compound	space group	system	theory	remark	result
AlB2-type MgB2	P6/mmm	Sc substituting for Mg, 1 in 24	rev-vdW-DF2	-	average DOS within approximately ±0.4 eV of the Fermi level 0.216 states/eV per atom
Cu6InGa	P-6m2	Pd substituting for Cu (site 1 of 2), 1 in 36	r2SCAN+SOC	-	average DOS within approximately ±0.4 eV of the Fermi level 0.288 states/eV per atom
TiBi4	#15	-	r²SCAN	-	average DOS within approximately ±0.4 eV of the Fermi level 0.727 states/eV per atom
AlB2-type VB2	P6/mmm	Al substituting for V, 1 in 8	rMS-RPBEl	-	average DOS within approximately ±0.4 eV of the Fermi level 0.373 states/eV per atom
Rh3Pt	P63/mmc	neutral Rh vacancy, 24-atom cell	GGA-PBEsol	-	average DOS within approximately ±0.4 eV of the Fermi level 1.709 states/eV per atom
Ba3Hf3AsP5	#8	-	r2SCAN+rVV10	-	average DOS within approximately ±0.4 eV of the Fermi level 0.157 states/eV per atom; BaHfAs2–BaHfP2 mixing energy (R-3m endmembers as reference) 1.442 meV per atom
V2Pt2SSe7	Pm	Te substituting for Se (site 2 of 7), 1 in 14	r²SCAN	doubtful: the average over energy may be far from the value at the Fermi level itself, and can even change the other way	average DOS within approximately ±0.4 eV of the Fermi level 0.271 states/eV per atom
Ta2PtGe2	#12	-	r²SCAN	-	average DOS within approximately ±0.4 eV of the Fermi level 0.302 states/eV per atom; isotropic shear modulus μ (Hill approximation) 49.33 GPa; Young's modulus E in the Hill approximation 136.0 GPa; Voigt-Reuss-Hill Poisson ratio ν_VRH 0.378; longitudinal acoustic velocity (polycrystalline average) 4.224 km s⁻¹; transverse wave speed cT in a polycrystalline solid 1.870 km s⁻¹
Zr6CoGa2	#189	Ta substituting for Zr (Ta_Zr) (14-fold site), 16.7% Ta doping	r²SCAN	-	average DOS within approximately ±0.4 eV of the Fermi level 0.951 states/eV per atom
Co2CuAgAl4	#21	-	MS-B86bl	-	average DOS within approximately ±0.4 eV of the Fermi level 0.168 states/eV per atom
Rh3CoAl4	#123	Pb substituting for Al (Pb_Al) (8-fold site), 1 in every 16 substituted	MS1	-	average DOS within approximately ±0.4 eV of the Fermi level 0.291 states/eV per atom; spin polarization around the Fermi energy 28.20 %; maximum spin magnetic moment on a single atom 0.973 Bohr magnetons
Ba2Zn4Ga3Ge	#21	Cd substituting for Ga (Cd_Ga) (5-fold site), 1 in every 9 substituted	HSE	-	average DOS within approximately ±0.4 eV of the Fermi level 0.382 states/eV per atom
V3Se2	#139	-	rev-vdW-DF2	doubtful: it relaxed to a cell whose proportions differ from the given one's by over 8%	average DOS within approximately ±0.4 eV of the Fermi level 0.766 states/eV per atom
SrPt4Ga2Al	#166	-	mBEEF	-	average DOS within approximately ±0.4 eV of the Fermi level 0.364 states/eV per atom
Rh2O3(II)-type Fe2O3	Pbcn	Si substituting for O (site 1 of 2), 1 in 24	GGA-PBEsol	-	average DOS within approximately ±0.4 eV of the Fermi level 0.691 states/eV per atom; spin polarization around the Fermi energy -55.28 %; net magnetic moment of the simulation cell (spin only) 42.08 Bohr magnetons; maximum spin magnetic moment on a single atom 3.446 Bohr magnetons
CsUCuS3	#63	As substituting for S (As_S) (6-fold site), 1 in every 18 substituted	GGA-PBEsol	-	average DOS within approximately ±0.4 eV of the Fermi level 0.936 states/eV per atom; spin polarization around the Fermi energy 96.04 %; net magnetic moment of the simulation cell (spin only) 11 Bohr magnetons; maximum spin magnetic moment on a single atom 1.741 Bohr magnetons
Nb2VMo	#225	-	r2SCAN+rVV10	-	average DOS within approximately ±0.4 eV of the Fermi level 1.210 states/eV per atom
ordered Ba0.5Sr0.5MgCoGa2	#123	-	r2SCAN+rVV10	-	average DOS within approximately ±0.4 eV of the Fermi level 0.539 states/eV per atom
PtGaSi	F-43m	Cu substituting for Si, 1 in 8	N12	-	average DOS within approximately ±0.4 eV of the Fermi level 0.382 states/eV per atom
Cs2KCdF6	#12	-	HSE03	-	average DOS within approximately ±0.4 eV of the Fermi level 0.531 states/eV per atom
Ta3Au2	#139	neutral Ta monovacancy (V_Ta) (next to 2 Au and 12 Ta), supercell of 25 atoms	r2SCAN+SOC	-	average DOS within approximately ±0.4 eV of the Fermi level 0.581 states/eV per atom
Ti5In2Sn	#139	-	DFT-LDA	-	average DOS within approximately ±0.4 eV of the Fermi level 1.082 states/eV per atom
Y4RuPt3	#123	La substituting for Y (La_Y) (14-fold site), 1 in every 16 substituted	rMS-RPBEl	-	average DOS within approximately ±0.4 eV of the Fermi level 0.431 states/eV per atom
LaMnSiN	P4/nmm	neutral B interstitial, 32-atom cell	GGA-PBEsol	-	average DOS within approximately ±0.4 eV of the Fermi level 0.457 states/eV per atom; spin polarization around the Fermi energy 23.39 %; net magnetic moment of the simulation cell (spin only) 9.041 Bohr magnetons; maximum spin magnetic moment on a single atom 1.522 Bohr magnetons